DFT results

MS0 gives tetragonal HfPt2Ge2 (I4/mmm) a formation enthalpy of -0.5 eV/atom.

LDA gives triclinic C20H14P2O2 (P-1) (remark: doubtful: it includes the strain energy of another functional's geometry) a formation enthalpy of -0.1 eV/atom.